Computed values

compound  space group  case  functional  result
ReWCr10  P-1  +3% equibiaxial strain in (001)  r²SCAN  maximum first-shell bond length around rhenium 2.980 Å; relative change in the (001) interplanar spacing -2.249 %
Mo3ReS6Te2  Cm  at 4 GPa  r²SCAN+D3(BJ)  maximum first-shell bond length around rhenium 2.378 Å; ΔV/V -6.874 %
Re3Ru  Imm2  -  r²SCAN  maximum first-shell bond length around rhenium 2.783 Å